- antiparallel bilayer of ZrSe2 on GaSe sliding from AbbA BaC to AbbA CbA stacking, sites lettered from the bottom, anions in capitals, strained to a common lattice: HSE06-D3(BJ) on r2SCAN+rVV10 geometries (remark: not checked against measurements) electrostatic potential step change (top − bottom, in vacuum) -39.3 mV, 2D ferroelectric polarization (half the magnitude of the out-of-plane dipole change per area on switching) 0.174 pC/m
- parallel bilayer of CdI2-type CaCl2 on InSe sliding from AbbA BcA to AbbA CaB stacking, sites lettered from the bottom, anions in capitals, strained to a common lattice: HSE06-D3(BJ) on r2SCAN+rVV10 geometries (remark: not checked against measurements) electrostatic potential step change (top − bottom, in vacuum) -70.8 mV, 2D ferroelectric polarization (half the magnitude of the out-of-plane dipole change per area on switching) 0.314 pC/m
- parallel bilayer WSe2 on the sliding pathway with initial state AbA BcB and final state AbA CaC, sites lettered from the bottom, anions in capitals: HSE06-D3(BJ) on r2SCAN+rVV10 geometries (remark: not checked against measurements) electrostatic potential step change (top − bottom, in vacuum) 89.4 mV, 2D ferroelectric polarization (half the magnitude of the out-of-plane dipole change per area on switching) 0.396 pC/m
- bilayer of GaSe-type In2SSe (Se-In-In-S from the bottom) on InSe sliding from AbbA BaaB to AbbA CbbC stacking, sites lettered from the bottom, anions in capitals, strained to a common lattice: HSE06-D3(BJ) on r2SCAN+rVV10 geometries (remark: not checked against measurements) electrostatic potential step change (top − bottom, in vacuum) 0.1 mV, 2D ferroelectric polarization (half the magnitude of the out-of-plane dipole change per area on switching) 0.000 pC/m
- parallel bilayer of boron phosphide on MoS2 sliding from AbA Bc to AbA Ca stacking, sites lettered from the bottom, anions in capitals, strained to a common lattice: LDA (remark: not checked against measurements; only one of the two stackings is stable, so it can't switch) electrostatic potential step change (top − bottom, in vacuum) -24.3 mV, 2D ferroelectric polarization (half the magnitude of the out-of-plane dipole change per area on switching) 0.108 pC/m
- parallel-stacked bilayer H-MoTe2 sliding from AbA BcB to AbA CaC, sites lettered from the bottom, anions in capitals: HSE06-D3(BJ) on r2SCAN+rVV10 geometries (remark: not checked against measurements) electrostatic potential step change (top − bottom, in vacuum) 102.2 mV, 2D ferroelectric polarization (half the magnitude of the out-of-plane dipole change per area on switching) 0.453 pC/m
- antiparallel-stacked SnS2 bilayer (interlayer sliding, AbC AcB → AbC BaC), under a vertical pressure of 2 GPa, sites lettered from the bottom, anions in capitals: HSE06-D3(BJ) on r2SCAN+rVV10 geometries (remark: not checked against measurements) electrostatic potential step change (top − bottom, in vacuum) -39.8 mV, 2D ferroelectric polarization (half the magnitude of the out-of-plane dipole change per area on switching) 0.176 pC/m
- an antiparallel bilayer of HfS2 on H-MoTe2 sliding from AbA BaC to AbA CbA stacking, sites lettered from the bottom, anions in capitals, strained to a common lattice: rev-vdW-DF2 (remark: not checked against measurements; rough, as the gap is nearly or fully closed) electrostatic potential step change (top − bottom, in vacuum) -31.3 mV, 2D ferroelectric polarization (half the magnitude of the out-of-plane dipole change per area on switching) 0.139 pC/m
- antiparallel-stacked HfSe2 bilayer (interlayer sliding, AbC AcB → AbC BaC), under a vertical pressure of 8 GPa, sites lettered from the bottom, anions in capitals: HSE06-D3(BJ) on r2SCAN+rVV10 geometries (remark: not checked against measurements) electrostatic potential step change (top − bottom, in vacuum) -137.5 mV, 2D ferroelectric polarization (half the magnitude of the out-of-plane dipole change per area on switching) 0.609 pC/m
- parallel bilayer WS2 on the sliding pathway with initial state AbA BcB and final state AbA CaC, at +4% biaxial strain, sites lettered from the bottom, anions in capitals: HSE06-D3(BJ) on r2SCAN+rVV10 geometries (remark: not checked against measurements) electrostatic potential step change (top − bottom, in vacuum) 117.9 mV, 2D ferroelectric polarization (half the magnitude of the out-of-plane dipole change per area on switching) 0.522 pC/m
- 0°-aligned PtSe2-on-HfS2 heterobilayer shifting laterally from AbC AbC to AbC BcA registry, sites lettered from the bottom, anions in capitals, strained to a common lattice: HSE06-D3(BJ) on r2SCAN+rVV10 geometries (remark: not checked against measurements) electrostatic potential step change (top − bottom, in vacuum) 68.4 mV, 2D ferroelectric polarization (half the magnitude of the out-of-plane dipole change per area on switching) 0.303 pC/m
- a parallel bilayer of InSe sliding from AbbA BccB to AbbA CaaC stacking, under a vertical pressure of 1 GPa, sites lettered from the bottom, anions in capitals: HSE06-D3(BJ) on r2SCAN+rVV10 geometries (remark: not checked against measurements) electrostatic potential step change (top − bottom, in vacuum) 2.8 mV, 2D ferroelectric polarization (half the magnitude of the out-of-plane dipole change per area on switching) 0.012 pC/m
- bilayer of α-In2Se3 (fourfold side down) sliding from AbBcA BcCaB to AbBcA CaAbC stacking, sites lettered from the bottom, anions in capitals: r2SCAN+rVV10 (remark: not checked against measurements; rough, as the gap is nearly or fully closed; a layer's own planes slip at some shifts, so it may keep its form only by symmetry) electrostatic potential step change (top − bottom, in vacuum) 2.0 mV, 2D ferroelectric polarization (half the magnitude of the out-of-plane dipole change per area on switching) 0.009 pC/m, interlayer binding energy (in AbBcA BcCaB stacking) 15.80 meV/Å², peak interlayer shear stress (out of AbBcA BcCaB stacking) 338 MPa
- antiparallel-stacked ZrSe2 bilayer (interlayer sliding, AbC AcB → AbC BaC), at -2% biaxial strain, sites lettered from the bottom, anions in capitals: LDA (remark: not checked against measurements; rough, as the gap is nearly or fully closed) electrostatic potential step change (top − bottom, in vacuum) -62.9 mV, 2D ferroelectric polarization (half the magnitude of the out-of-plane dipole change per area on switching) 0.278 pC/m, activation energy for interlayer sliding 11.33 meV per unit cell, activation energy per unit area for layer sliding 0.990 meV/Å^2, peak shear stress between the layers 240 MPa
- bilayer of WSSe (S-W-Se from the bottom) on MoSe2 sliding from AbA BaB to AbA CbC stacking, sites lettered from the bottom, anions in capitals, strained to a common lattice: HSE06-D3(BJ) on r2SCAN+rVV10 geometries (remark: not checked against measurements) electrostatic potential step change (top − bottom, in vacuum) -11.4 mV, 2D ferroelectric polarization (half the magnitude of the out-of-plane dipole change per area on switching) 0.050 pC/m
- antiparallel-stacked PtSe2 bilayer (interlayer sliding, AbC AcB → AbC BaC), at -4% biaxial strain, sites lettered from the bottom, anions in capitals: HSE06-D3(BJ) on r2SCAN+rVV10 geometries (remark: not checked against measurements) electrostatic potential step change (top − bottom, in vacuum) -131.2 mV, 2D ferroelectric polarization (half the magnitude of the out-of-plane dipole change per area on switching) 0.581 pC/m
- antiparallel-stacked SnSe2 bilayer (interlayer sliding, AbC AcB → AbC BaC), under a vertical pressure of 2 GPa, sites lettered from the bottom, anions in capitals: HSE06-D3(BJ) on r2SCAN+rVV10 geometries (remark: not checked against measurements) electrostatic potential step change (top − bottom, in vacuum) -64.0 mV, 2D ferroelectric polarization (half the magnitude of the out-of-plane dipole change per area on switching) 0.283 pC/m
- antiparallel bilayer van der Waals heterostructure of HfS2 on ZrS2 switching from the AbC AcB to the AbC BaC state by sliding, sites lettered from the bottom, anions in capitals, strained to a common lattice: HSE06-D3(BJ) on r2SCAN+rVV10 geometries (remark: not checked against measurements) electrostatic potential step change (top − bottom, in vacuum) -46.7 mV, 2D ferroelectric polarization (half the magnitude of the out-of-plane dipole change per area on switching) 0.207 pC/m
- antiparallel-stacked PtS2 bilayer (interlayer sliding, AbC AcB → AbC BaC), at -4% biaxial strain, sites lettered from the bottom, anions in capitals: HSE06-D3(BJ) on r2SCAN+rVV10 geometries (remark: not checked against measurements) electrostatic potential step change (top − bottom, in vacuum) -144.9 mV, 2D ferroelectric polarization (half the magnitude of the out-of-plane dipole change per area on switching) 0.641 pC/m
- bilayer of α-In2Se3-type In2S3 (fourfold side up) on α-In2Se3-type In2S3 (fourfold side down) sliding from AbBcA BaCcB to AbBcA CbAaC stacking, sites lettered from the bottom, anions in capitals: HSE06-D3(BJ) on r2SCAN+rVV10 geometries (remark: not checked against measurements; a layer's own planes slip at some shifts, so it may keep its form only by symmetry) electrostatic potential step change (top − bottom, in vacuum) 19.5 mV, 2D ferroelectric polarization (half the magnitude of the out-of-plane dipole change per area on switching) 0.086 pC/m
- bilayer of α-In2Se3-type Ga2S3 (fourfold side down) sliding from AbBcA BcCaB to AbBcA CaAbC stacking, sites lettered from the bottom, anions in capitals: HSE06-D3(BJ) on r2SCAN+rVV10 geometries (remark: not checked against measurements) electrostatic potential step change (top − bottom, in vacuum) -12.2 mV, 2D ferroelectric polarization (half the magnitude of the out-of-plane dipole change per area on switching) 0.054 pC/m
- 0°-aligned SnS2-on-HfS2 heterobilayer shifting laterally from AbC AbC to AbC BcA registry, sites lettered from the bottom, anions in capitals, strained to a common lattice: HSE06-D3(BJ) on r2SCAN+rVV10 geometries (remark: not checked against measurements) electrostatic potential step change (top − bottom, in vacuum) -18.8 mV, 2D ferroelectric polarization (half the magnitude of the out-of-plane dipole change per area on switching) 0.083 pC/m
- antiparallel bilayer of GaS on H-MoTe2 sliding from AbA BaaB to AbA CbbC stacking, sites lettered from the bottom, anions in capitals, strained to a common lattice: HSE06-D3(BJ) on r2SCAN+rVV10 geometries (remark: not checked against measurements) electrostatic potential step change (top − bottom, in vacuum) 14.7 mV, 2D ferroelectric polarization (half the magnitude of the out-of-plane dipole change per area on switching) 0.065 pC/m